Calculated properties

monoclinic Ca2Pd2Zn (C2/c) / DFT (r2SCAN) / PDOS(E_F) of calcium 3d orbitals per eV per atom of Ca 0.34 / PDOS(E_F) of palladium 4d orbitals per eV per atom of Pd 0.11 / PDOS(E_F) of zinc 3d orbitals per eV per atom of Zn 0.008